Calculated properties

Rh₃Ga (space group Pmmn)
functional: r2SCAN
Drude plasma energy ħΩ_p: 3.27 eV
v_F,rms: 2.66 ×10⁵ m/s
electrical resistivity times electron MFP: 14.0 ×10⁻¹⁶ Ω m²
plasma frequency along the direction where it is lowest: 2.60 eV
highest plasma frequency ω_p in any direction: 3.73 eV
figure of merit ρλ along the optimal transport axis: 11.3 ×10⁻¹⁶ Ω m²

chalcopyrite LiInTe₂
functional: HSE06
calculated E_g^dir: 2.32 eV
calculated band gap including spin-orbit coupling: 2.02 eV
calculated direct band gap with SOC: 2.02 eV
measured: band gap = 1.46 eV (chalcopyrite), band gap = 1.5 eV (tetragonal, direct)

ZrRh2Zn (space group Fm-3m)
functional: r2SCAN
N(E_F): 0.18 per eV per atom

NbFeRuSn (space group F-43m)
functional: r2SCAN
colour parameter L*: 77
colour parameter a*: 2
b*: -3
chroma C*: 3